First-principles data

According to r2SCAN, rock salt PbTe(001) surface (Fm3̄m, #225) (12.9 Å thick) has an electron affinity of 3.3 eV. Experimentally, PbTe (cubic, Fm-3m) has an electron affinity of 4.6 eV (298 K). According to r2SCAN, a (0001) slab of heazlewoodite (Ni₃S₂) (9.3 Å thick) has a WF of 5.3 eV. At the PET-OMAD-S (machine-learned potential) level, Al₃As₂Bi(100) surface (I4̄m2, #119) (6.2 Å thick) shows a surface energy γ of 0.6 J/m2. At the PBEsol level, Fe₃CoPdNi(010) surface (Amm2, #38) (5.5 Å thick) shows a mean nearest-neighbour distance of 2.453 Å, a film thickness (nucleus to nucleus) of 3.826 Å and a shortest interatomic distance of 2.376 Å. At the HSE06@PBE level, a thin (101̄0)-oriented layer of CdO (film thickness ~12 Å) shows a calculated band gap Eg of 1.0 eV. At the PET-MAD-S 1.6 (machine-learned potential) level, GeSnSSe(112̄0) surface (R3m, #160) (4.0 Å thick) shows a surface energy γ of 0.2 J/m2. According to r2SCAN, CsCl-type LiAg (Pm3̄m, #221) has a highest Γ-point phonon frequency of the simulation cell of 342.4 1/cm. According to PBEsol, a thin (112̄0)-oriented layer of CaAl₂Si₂ (thickness ≈ 8 Å, Y substituted for the outermost Ca) has a WF of 3.8 eV. At the PBE level, HfNb₂Zr₃C₃N₃(101̄0) surface (P31m, #157) (9.5 Å thick) shows a density of electronic states g(E) within roughly 0.2 eV on either side of the Fermi level of 0.464 states/eV per atom. According to r2SCAN, the (010) surface of marcasite-type FeSe2 (Pnnm) (8.7 Å film) (remark: doubtful) has a surface energy γ of 1.1 J/m2. At the PBE level, rutile TiO₂ (P4₂/mnm, #136) shows a calculated band gap Eg of 1.9 eV. Experimentally, it has a band gap of 3.03 eV (rutile, bulk). According to HSE06, the (11-20) surface of Si3GeSn2 (P3m1) (8.4 Å film, hydrogen-capped) has an electron affinity of 3.3 eV.